First-principles data

rSCAN gives a (100)-oriented film of HfZrSi2 (about 11 Å thick (on the ordered crystal's own axes)) a density of states within about 0.2 eV of the Fermi level of 0.467 states/eV per atom.
vdW-DF2 gives a cobalt monophosphide(100) slab [Pnma] (10.0 Å film) a density of states within about 0.2 eV of the Fermi level of 0.729 states/eV per atom.
DFT (PBEsol) gives a (11-20)-oriented surface of gray antimony (Sb) (13.0 Å film) a density of states within about 0.2 eV of the Fermi level of 0.317 states/eV per atom.
DFT (LDA) gives a two-dimensional (2D) nanosheet of Ta3VSe8 [C2/m] (1 layer) a density of states within about 0.2 eV of the Fermi level of 0.454 states/eV per atom, a spin polarisation near the Fermi level of -7.35 % and a largest spin moment on one atom of 0.587 μB.
DFT (PBEsol) gives an AuAg(11-20) slab [P-6m2] (5.7 Å film) (remark: doubtful) a density of states within about 0.2 eV of the Fermi level of 0.363 states/eV per atom.
PBE+D3(BJ) predicts that the (110) surface of SrAg2 [Imma] (4.1 Å film) has a density of states within about 0.2 eV of the Fermi level of 0.346 states/eV per atom.
DFT (PBEsol) predicts that TiNiGe2 [Pmn2_1] has a density of states within about 0.2 eV of the Fermi level of 0.414 states/eV per atom.
optB88-vdW predicts that the (110) surface of Fe2PtNi [Pmmm] (4.2 Å film) has a density of states within about 0.2 eV of the Fermi level of 1.101 states/eV per atom, a spin polarisation near the Fermi level of -63.23 % and a largest spin moment on one atom of 3.035 μB.
DFT (PBEsol) gives the (001) surface of α-Sr2VO4 [I4/mmm] (6.4 Å film) a density of states within about 0.2 eV of the Fermi level of 0.410 states/eV per atom, a spin polarisation near the Fermi level of 83.98 % and a largest spin moment on one atom of 0.687 μB.
DFT (LDA) gives a (10-10)-oriented film of Ta2NbN3 (about 9 Å thick (on the ordered crystal's own axes), with P for the outermost N) a density of states within about 0.2 eV of the Fermi level of 0.454 states/eV per atom.
revPBE+D3(BJ) gives the (001) surface of Ag2CuAl2 [Immm] (6.8 Å film) (remark: doubtful) a density of states within about 0.2 eV of the Fermi level of 0.554 states/eV per atom.
DFT (r2SCAN) gives Pd [Fm-3m] a density of states within about 0.2 eV of the Fermi level of 2.113 states/eV per atom and a mean Fermi velocity of 2.809 10⁵ m/s.